Computed values

r2SCAN run on orthorhombic IrSc3Zn (space group Cmcm, no. 63) finished: permittivity at 633 nm (ε1) = -3.7, permittivity at 633 nm (ε2) = 13
r2SCAN run on Ag4Au7Al (space group P-3m1) finished: permittivity at 633 nm (ε1) = -16, permittivity at 633 nm (ε2) = 5.7
r2SCAN run on monoclinic AlLa2Mg3Pd2 (space group Cm, no. 8) finished: permittivity at 633 nm (ε1) = -5.5, permittivity at 633 nm (ε2) = 23
r2SCAN run on SrMg3Pd2 (space group P6/mmm) finished: permittivity at 633 nm (ε1) = -12, permittivity at 633 nm (ε2) = 6.7
r2SCAN run on orthorhombic AsGePd2 (space group Pmc2_1, no. 26) finished: permittivity at 633 nm (ε1) = -4.4, permittivity at 633 nm (ε2) = 18
r2SCAN run on trigonal CaSn2SrZn2 (space group P-3m1, no. 164) finished: permittivity at 633 nm (ε1) = 8.9, permittivity at 633 nm (ε2) = 33
r2SCAN run on tetragonal Au4Ba5Mg4 (space group I4/m, no. 87) finished: permittivity at 633 nm (ε1) = -8.6, permittivity at 633 nm (ε2) = 12
r2SCAN run on tetragonal Cu2Ga2PdPtTi2 (space group P-4m2, no. 115) finished: permittivity at 633 nm (ε1) = 4.1, permittivity at 633 nm (ε2) = 17
r2SCAN run on orthorhombic Au4Pt (space group Cmmm, no. 65) finished: permittivity at 633 nm (ε1) = -7.2, permittivity at 633 nm (ε2) = 14
r2SCAN run on trigonal BaCaIn2Sn2 (space group P-3m1, no. 164) finished: permittivity at 633 nm (ε1) = 8.4, permittivity at 633 nm (ε2) = 14
r2SCAN run on tetragonal Ir3Ni (space group I4/mmm, no. 139) finished: permittivity at 633 nm (ε1) = -21, permittivity at 633 nm (ε2) = 36
r2SCAN run on tetragonal Rh2SrZn2 (space group I4/mmm, no. 139) finished: permittivity at 633 nm (ε1) = -6.9, permittivity at 633 nm (ε2) = 15
r2SCAN run on tetragonal AgPd4Y5 (space group P4/mmm, no. 123) finished: permittivity at 633 nm (ε1) = -5.4, permittivity at 633 nm (ε2) = 7.6
r2SCAN run on tetragonal ordered Mg0.75Zn0.25Zr3 (space group P4/mmm, no. 123) finished: permittivity at 633 nm (ε1) = -5.3, permittivity at 633 nm (ε2) = 20
r2SCAN+rVV10 run on Sr2AgAs2 (space group C2/m) finished: permittivity at 633 nm (ε1) = 15, permittivity at 633 nm (ε2) = 9.0
r2SCAN run on Cu9Ga2Al (space group P4/mmm) finished: permittivity at 633 nm (ε1) = -8.8, permittivity at 633 nm (ε2) = 7.7
r2SCAN run on Sc2Pd5Pt (space group Pbam) finished: permittivity at 633 nm (ε1) = 25, permittivity at 633 nm (ε2) = 25
r2SCAN run on Pd2SnSb (space group Pmma) finished: permittivity at 633 nm (ε1) = -13, permittivity at 633 nm (ε2) = 17
r2SCAN run on tetragonal GaRh6Ru (space group P4/mmm, no. 123) finished: permittivity at 633 nm (ε1) = -31, permittivity at 633 nm (ε2) = 41
r2SCAN run on cubic Fe4NbZr (space group F-43m, no. 216) finished: permittivity at 633 nm (ε1) = -0.88, permittivity at 633 nm (ε2) = 31
r2SCAN run on orthorhombic CuPt2Sr2 (space group Immm, no. 71) finished: permittivity at 633 nm (ε1) = -0.67, permittivity at 633 nm (ε2) = 10
r2SCAN run on orthorhombic Al3Ba (space group Pmma, no. 51) finished: permittivity at 633 nm (ε1) = -2.5, permittivity at 633 nm (ε2) = 26
r2SCAN run on tetragonal Ir2Pt (space group I4/mmm, no. 139) finished: permittivity at 633 nm (ε1) = -27, permittivity at 633 nm (ε2) = 31
r2SCAN+rVV10 run on rhombohedral BiScSe2 (space group R-3m, no. 166) finished: permittivity at 633 nm (ε1) = 8.1, permittivity at 633 nm (ε2) = 11
r2SCAN run on orthorhombic BaIn5Pd2 (space group Immm, no. 71) finished: permittivity at 633 nm (ε1) = -12, permittivity at 633 nm (ε2) = 19
r2SCAN run on hexagonal Al3CuHf2 (space group P6_3/mmc, no. 194) finished: permittivity at 633 nm (ε1) = 3.1, permittivity at 633 nm (ε2) = 23
r2SCAN run on tetragonal BiNbPd (space group I4/mmm, no. 139) finished: permittivity at 633 nm (ε1) = -2.1, permittivity at 633 nm (ε2) = 15
r2SCAN run on tetragonal IrPt2Rh (space group P4mm, no. 99) finished: permittivity at 633 nm (ε1) = -28, permittivity at 633 nm (ε2) = 29
r2SCAN run on orthorhombic AlC2Nb4 (space group Cmcm, no. 63) finished: permittivity at 633 nm (ε1) = 3.8, permittivity at 633 nm (ε2) = 22
r2SCAN run on orthorhombic La2NiSn (space group Pnma, no. 62) finished: permittivity at 633 nm (ε1) = 1.7, permittivity at 633 nm (ε2) = 18
r2SCAN run on orthorhombic CuIr2Zr3 (space group Cmmm, no. 65) finished: permittivity at 633 nm (ε1) = -6.4, permittivity at 633 nm (ε2) = 13
r2SCAN run on orthorhombic Au5InMg6 (space group Immm, no. 71) finished: permittivity at 633 nm (ε1) = -32, permittivity at 633 nm (ε2) = 13